Simulation summary

Hg-doped InP (F-43m, 6.25% of In sites substituted, 1.2×10²¹ cm⁻³), periodic array of neutral dopants, at the undoped r2SCAN+rVV10 lattice, no spin-orbit coupling | r²SCAN (remark: the same calculation in HSE06 missed its lab check) | theoretical band-gap change ΔEg for jellium hole doping of the pure host to the same carrier concentration: 0.024 eV | absorption-edge blueshift for the pristine host with as many holes and a uniform compensating background: 0.541 eV | optical mass m_opt with the acceptors replaced by host atoms and jellium at the same hole count: 0.547 m₀ | bare plasma energy of the undoped host with the same number of holes in jellium: 1.76 eV